DFT results

Compound & Symmetry & Case & Functional & Remark & Result \\
\hline
tetragonal Pd6MnAl & P4/mmm, no. 123 & - & PBEsol & - & lowest optical phonon at the zone centre (negative if imaginary) 47.63 cm⁻¹ \\
triclinic C6H22F4N2Sn & P-1, no. 2 & - & PET-MAD-S 1.6+D3(BJ) (machine-learned potential) & - & lowest optical phonon at the zone centre (negative if imaginary) 53.92 cm⁻¹ \\
monoclinic GaPdBa & P21/c, no. 14 & - & SevenNet-0 (machine-learned potential) & - & lowest optical phonon at the zone centre (negative if imaginary) 43.34 cm⁻¹ \\
tetragonal Cu4AuCa2As3 & P-4m2, no. 115 & - & PET-OMAD-S (machine-learned potential) & - & lowest optical phonon at the zone centre (negative if imaginary) 38.06 cm⁻¹ \\
trigonal Al3Ga3P4As2 & P3m1, no. 156 & - & PET-OMAD-S (machine-learned potential) & - & lowest optical phonon at the zone centre (negative if imaginary) 45.49 cm⁻¹ \\
hexagonal HfCsCl3 & P63/mmc, no. 194 & - & PBEsol & - & lowest optical phonon at the zone centre (negative if imaginary) 32.55 cm⁻¹ \\
triclinic Zn2HgSnTe2Se2 & P1, no. 1 & - & MACE-MPA-0 (machine-learned potential) & - & lowest optical phonon at the zone centre (negative if imaginary) 24.79 cm⁻¹ \\
ε-FeSi & P213 & at 4 GPa & LDA & - & lowest optical phonon at the zone centre (negative if imaginary) 218.3 cm⁻¹ \\
hexagonal potassium bismuthide & P63/mmc, no. 194 & external pressure of 2 GPa & PBEsol & - & lowest optical phonon at the zone centre (negative if imaginary) 26.64 cm⁻¹ \\
ZrTa2C & Cmmm & - & MACE-MPA-0 (machine-learned potential) & - & lowest optical phonon at the zone centre (negative if imaginary) 77.00 cm⁻¹ \\
Mo4AgGeC2 & P-6m2 & - & PBEsol & - & lowest optical phonon at the zone centre (negative if imaginary) 70.67 cm⁻¹ \\
monoclinic silicon & C2/m, no. 12 & (010) biaxial strain, ε = +2.4% & PBEsol & - & lowest optical phonon at the zone centre (negative if imaginary) 82.88 cm⁻¹ \\
tetragonal Na2K2PoSe & P4/nmm, no. 129 & - & PET-MAD-S 1.6+D3(BJ) (machine-learned potential) & - & lowest optical phonon at the zone centre (negative if imaginary) 23.57 cm⁻¹ \\
hexagonal NbBaAs2 & P63/mmc, no. 194 & - & SevenNet-l3i5 (machine-learned potential) & - & lowest optical phonon at the zone centre (negative if imaginary) 48.37 cm⁻¹ \\
C20H16Cl4Cu4As4 & P-1 & - & r2SCAN+D3(BJ) & - & lowest optical phonon at the zone centre (negative if imaginary) 30.51 cm⁻¹ \\
RbNaPb2Bi2 & P3m1 & - & PBEsol & - & lowest optical phonon at the zone centre (negative if imaginary) 25.09 cm⁻¹ \\
orthorhombic AlAuZr & Imma, no. 74 & - & PET-MAD-S 1.6 (machine-learned potential) & - & lowest optical phonon at the zone centre (negative if imaginary) 50.39 cm⁻¹ \\
tetragonal PdRu3Hf8 & P4/mmm, no. 123 & - & PET-OMat-S (machine-learned potential) & - & lowest optical phonon at the zone centre (negative if imaginary) 31.79 cm⁻¹ \\
monoclinic Ni7RuSi8 & Cm, no. 8 & - & PET-OMat-S (machine-learned potential) & - & lowest optical phonon at the zone centre (negative if imaginary) 51.13 cm⁻¹ \\
tetragonal ordered Sn0.5Si6.5Pb & P-42m, no. 111 & - & GFN1-xTB (tight binding) & - & lowest optical phonon at the zone centre (negative if imaginary) 39.36 cm⁻¹ \\
tetragonal CdBaNaSb & P4/nmm, no. 129 & - & PBEsol & - & lowest optical phonon at the zone centre (negative if imaginary) 24.10 cm⁻¹ \\
tetragonal InPd2Pt & P4/mmm, no. 123 & - & optB88-vdW & - & lowest optical phonon at the zone centre (negative if imaginary) 98.20 cm⁻¹ \\
tetragonal Rh2MnSb & - & - & r2SCAN & - & lowest optical phonon at the zone centre (negative if imaginary) 84.63 cm⁻¹ \\
cubic BiAgSr2 & Fm-3m, no. 225 & - & PBEsol & - & lowest optical phonon at the zone centre (negative if imaginary) 53.51 cm⁻¹ \\
orthorhombic C10H6N4O4 & Fmmm, no. 69 & external pressure of 1.5 GPa & r2SCAN+D3(BJ) & doubtful & lowest optical phonon at the zone centre (negative if imaginary) 90.48 cm⁻¹ \\
trigonal Sn2ZrO6 & P-31m, no. 162 & - & PBEsol & - & lowest optical phonon at the zone centre (negative if imaginary) 99.91 cm⁻¹; mean electronic relative permittivity 4.751; long-wavelength refractive index (mean over directions) 2.180; birefringence (extraordinary less ordinary index) -0.050 \\
hexagonal SrCsSb & P63/mmc, no. 194 & - & PBEsol & - & lowest optical phonon at the zone centre (negative if imaginary) 49.47 cm⁻¹ \\
trigonal ZnCd5S2Te4 & P3m1, no. 156 & - & Stillinger-Weber (force field) & - & lowest optical phonon at the zone centre (negative if imaginary) 29.58 cm⁻¹ \\
LaNiCoSn2 & P4/nmm & - & PET-OMat-S (machine-learned potential) & - & lowest optical phonon at the zone centre (negative if imaginary) 31.15 cm⁻¹ \\
LiMgPtPb & F-43m & - & HSE06 & - & lowest optical phonon at the zone centre (negative if imaginary) 95.40 cm⁻¹ \\
monoclinic CuLa2P2O & C2/m, no. 12 & - & MACE-MPA-0 (machine-learned potential) & - & lowest optical phonon at the zone centre (negative if imaginary) 81.80 cm⁻¹ \\
rhombohedral BiSb2Te4 & R-3m, no. 166 & - & LDA & - & lowest optical phonon at the zone centre (negative if imaginary) 46.63 cm⁻¹ \\